{"formula": "methyl-functionalized amorphous SiO2 (model of SiOCH) with 2.8 Si-CH3/nm² and 1.4 OH/nm²", "case": "benzotriazole adsorbed, supercell area of 1.45 nm²", "xc": "HSE06-D3(BJ)//r²SCAN+rVV10", "remark": "not checked against measurements; one patch of a glass that a learned potential made; the slab may have a lower form", "molecular adsorption energy (negative if bound) [eV]": -1.02}
{"formula": "amorphous Si3N4 surface with 4.3 NH2 nm⁻² and 4.3 NH nm⁻²", "case": "tetrakis(dimethylamido)hafnium adsorbed on a full inhibitor layer of methanesulfonic acid (bound by MeSO3H + NH2* → CH3SO3* + NH3; 3.4 per nm²), supercell area of 1.16 nm²", "xc": "r²SCAN+rVV10", "remark": "not checked against measurements; one patch of a glass that a learned potential made; the slab has a lower form", "molecular adsorption energy (negative if bound) [eV]": -0.85}
{"formula": "clean (0001) surface of ruthenium", "case": "trichloro(propyl)silane adsorbed, supercell area of 1.01 nm²", "xc": "rev-vdW-DF2//r²SCAN+rVV10", "remark": "this method missed its lab check on desorption", "molecular adsorption energy (negative if bound) [eV]": -0.83}
{"formula": "clean (110) surface of tungsten", "case": "bis(ethylbenzene)molybdenum adsorbed on a full inhibitor layer of acetylacetone (enol) (bound by Hacac → C5H7O2* + ½ H2; 2.7 per nm²), less one molecule per cell,, supercell area of 1.48 nm²", "xc": "r²SCAN+rVV10", "remark": "not checked against measurements", "molecular adsorption energy (negative if bound) [eV]": -1.03}
{"formula": "amorphous Al2O3 with 7.2 OH per nm²", "case": "3-hexyne adsorbed, 1.11 nm² cell", "xc": "rev-vdW-DF2//r²SCAN+rVV10", "remark": "not checked against measurements; includes a surface proton's move; one patch of a glass that a learned potential made; the slab has a lower form", "molecular adsorption energy (negative if bound) [eV]": -0.70}